Within the study of a defect (r2SCAN+rVV10, against HSE06's band edges), interstitial H in CdGaSbTe [R3m] is found to have a formation energy of the defect with the Fermi level at mid-gap, under growth conditions that favour it of 1.60 eV.

The (0001) surface plane of Sc2O3 [No. 167] (on: cation) was studied in r2SCAN (remark: with the H2O split), where its H2O adsorption energy at a metal or metalloid cation site equals -1.57 eV and its relative energy of adsorption ΔEad(H2O) − ΔEad(NH3) at a surface metal or metalloid ion equals -0.18 eV.

Within r2SCAN (on a learned potential's structures, which DFT didn't relax again where its forces were small, with any size correction from that potential's own relaxations), inverse trirutile Cr2WO6 [No. 136] is found to have an Em(V_O) along the lowest-barrier path of 1.66 eV.

A neutral rhodium vacancy (V_Rh) in CsCl-type GdRh (in the rhodium-rich limit) was studied in r2SCAN, where its formation energy equals 1.48 eV.

Within r2SCAN, Fe3Ni12Ge [No. 229] is found to have a magnetic moment of 1.07 Bohr magnetons per atom.

The (021) surface plane of GdZn3 [No. 62] was studied in r2SCAN, where its work function Φ equals 4.29 eV.

Within optB86b-vdW, ScSI [No. 59] is found to have a crystallographic density Dx of 3.88 g/cm3 and an energy above the convex hull of competing phases of -8 meV/atom.

Within r2SCAN+U, FeTi2O2(PO4)2 [No. 14] is found to have an E_form of -2.75 eV per atom.